Computed values

With r2SCAN + harmonic transition-state theory, we obtain for a regular Si–N bond in the interfacial region of Si3N4 on Si(001) (1.8 Å into the amorphous Si3N4 from interface 1, total charge 0, reaction: among the atoms of Si-N + H2, a step that breaks H-H and forms Si-H, Si-H and N-H) (remark: one path at one site in one model; a more direct path may be much lower; only H's modes are counted; no tunnelling; not checked against measurements) a kinetic isotope effect on the forward rate, hydrogen over deuterium (at 125 °C) of 2.4, a kinetic isotope effect on the forward rate, hydrogen over deuterium (at 400 °C) of 2.2, a kinetic isotope effect on the reverse rate, hydrogen over deuterium (at 125 °C) of 6.5 and a kinetic isotope effect on the reverse rate, hydrogen over deuterium (at 400 °C) of 3.0.
Calculations on host Si-O bond close to the interface of an amorphous HfO2 film on amorphous SiO2 (1.3 Å into the amorphous SiO2 from interface 1, total charge 0, reaction: among the atoms of Si-O + NH3, a step that breaks Hf-O, Hf-O, Si-O, Si-N and N-H and forms Si-N and O-H) with r2SCAN + harmonic transition-state theory (remark: one path at one site in one model; a more direct path may be much lower; may include a change elsewhere in the stack; only H's modes are counted; no tunnelling; not checked against measurements) yield a kinetic isotope effect on the forward rate, hydrogen over deuterium (at 125 °C) of 3.6, a kinetic isotope effect on the forward rate, hydrogen over deuterium (at 400 °C) of 2.3, a kinetic isotope effect on the reverse rate, hydrogen over deuterium (at 125 °C) of 2.9 and a kinetic isotope effect on the reverse rate, hydrogen over deuterium (at 400 °C) of 2.1.
Calculations on an O dangling bond (backed by two Hf) near the interface of amorphous HfO2 on monolayer MoS2 (1.2 Å into the amorphous HfO2 from interface 1, total charge 0, reaction: O-H → bare O + H on a nearby anion) with r2SCAN+rVV10 + harmonic transition-state theory (remark: one path at one site in one model; only H's modes are counted; no tunnelling; not checked against measurements) yield a kinetic isotope effect on the forward rate, hydrogen over deuterium (at 125 °C) of 3.7 and a kinetic isotope effect on the forward rate, hydrogen over deuterium (at 400 °C) of 2.4.
With r2SCAN + harmonic transition-state theory, we obtain for Si dangling bond with two Si and one O back bonds near the Si(001)/HfSiO4 interface (0.6 Å into the Si from interface 2, the lower (001) face of Si against HfSiO4, total charge 0, reaction: Si-H + HF → Si-F + H2) (remark: one path at one site in one model; an end point may not be fully relaxed; more than one step, with one saddle converged; HSE06 and r2SCAN have different tops; only H's modes are counted; no tunnelling; not checked against measurements) a kinetic isotope effect on the forward rate, hydrogen over deuterium (at 125 °C) of 2.6, a kinetic isotope effect on the forward rate, hydrogen over deuterium (at 400 °C) of 2.0, a kinetic isotope effect on the reverse rate, hydrogen over deuterium (at 125 °C) of 1.5 and a kinetic isotope effect on the reverse rate, hydrogen over deuterium (at 400 °C) of 1.7.